Calculated properties

HSE run on Si dangling bond (backed by two O and one Si) with added H near the interface of SiO2 on Si(110), 1.4 Å from interface 1 on the amorphous SiO2 side (remark: one site in one model; shallow levels aren't counted; a lower structure may be missing) finished: stable charge q for EV ≤ EF ≤ EC of Si = 0.00 e
r²SCAN run on a Si dangling bond (backed by two Si and one O) with added F near the interface of HfO2/nitrided SiO2 on Si(001), 0.4 Å into the Si from interface 1, the upper (001) face of Si against SiO2 (remark: one site in one model; shallow levels aren't counted; a lower structure may be missing) finished: stable charge q for EV ≤ EF ≤ EC of Si = 0.00 e
TASK run on Si on Hf's site near the interface of HfO2 on Si(001), 4.1 Å into the amorphous HfO2 from interface 2, the lower (001) face of Si against HfO2, at a site bonded to 7 O (remark: one site in one model; shallow levels aren't counted) finished: stable charge q for EV ≤ EF ≤ EC of Si = 0.00 e
r²SCAN run on •N=Si2 center near the interface of Si3N4 on Si(111), 3.1 Å from interface 2 on the amorphous Si3N4 side (remark: one site in one model; shallow levels aren't counted) finished: stable charge q for EV ≤ EF ≤ EC of Si = -1 e
HISS run on an N dangling bond (backed by two Si) with added H near the interface of Si2N2O on Si(001), 0.4 Å into the amorphous Si2N2O from interface 1 (remark: one site in one model; shallow levels aren't counted; a lower structure may be missing) finished: stable charge q for EV ≤ EF ≤ EC of Si = 0.00 e
TASK run on oxygen vacancy near the interface of silicon (001) with Si4O5N2, z = 0.6 Å into a-Si4O5N2 (z = 0 at interface 1), bonding neighbors: 2 Si (remark: one site in one model; shallow levels aren't counted) finished: stable charge q for EV ≤ EF ≤ EC of Si = 0.00 e
HSE run on a Si dangling bond (backed by three Si) with added F near the interface of Al2O3 on Si(001), 0.9 Å into the Si from interface 1, the upper (001) face of Si against Al2O3 (remark: one site in one model; shallow levels aren't counted; a lower structure may be missing; the passivant also bonds to other atoms) finished: stable charge q for EV ≤ EF ≤ EC of Si = 0.00 e